{"formula": "transition state of the gas-phase oxygen transfer Rh(acac)(cod) + N2O → RhO(acac)(cod) + N2", "case": "triplet path; acac: acetylacetonate, cod: 1,5-cyclooctadiene", "xc": "ωB97X-D3(BJ)", "d(N–O) of the breaking bond [Å]": 1.53, "MBO(N–O) for the breaking bond": 0.70, "r_Rh–O (forming bond) [Å]": 2.15, "MBO of the forming Rh–O bond": 0.69}